Formula  Space group  Case  Method  Remark  Net spin moment of the cell [μB]  Largest spin moment on one atom [μB]
Sc3AlN4  R-3m  neutral Al vacancy, 32-atom cell  PBE  doubtful: the moment doesn't fit the electron count, so bands are partly filled on this k-mesh  1.482  0.255
willemite-II silicon nitride  -  vanadium on the silicon site, 1-in-12 replacement  AM05  -  1  0.945
nickel oxide (NiO)  R-3m, no. 166  nitrogen on the oxygen site, 1-in-14 replacement  PBEsol  doubtful  0.407  1.244
Bi2MnTe4  R-3m, no. 166  neutral tellurium vacancy defect (next to 3 Bi), 28-atom supercell  LAK  -  20  4.352
Cd3ZnSe4  P3m1  As substituting for Se (site 1 of 4), 6.25% As  PBEsol  doubtful: the moment doesn't fit the electron count, so bands are partly filled on this k-mesh  0.556  0.103
Cd6SSe5  P3m1, no. 156  neutral cadmium vacancy defect (site 5 of 6), 36-atom supercell  PW91  doubtful: the moment doesn't fit the electron count, so bands are partly filled on this k-mesh  1.233  0.123
Mn2Mg3O5  C2/m, no. 12  neutral manganese antisite on the magnesium site (site 2 of 2), 30-atom supercell  PBE  not the ground state  35  4.827
wurtzite ZnSe  P63mc  Sb substituting for Se, under +2% of biaxial strain in the (0001) plane, 1 in 18  LDA  doubtful  0.228  0.083
Ge5Si  P63mc, no. 186  neutral germanium vacancy defect (site 5 of 5), 48-atom supercell  PBEsol  doubtful  0.222  0.043
VMgLiO4  Cmcm, no. 63  phosphorus on the oxygen site (4-fold site), 1-in-16 replacement  PBE  -  1  0.331
GaAl3P3As  Pmm2  neutral Al-on-P antisite (site 3 of 3), 32-atom cell  TASK  doubtful: the moment doesn't fit the electron count, so bands are partly filled on this k-mesh  1.333  0.165
Al4GaInN6  Cm, no. 8  sulfur on the nitrogen site (site 5 of 6), doped with 8.33% sulfur  PBE  doubtful  0.457  0.054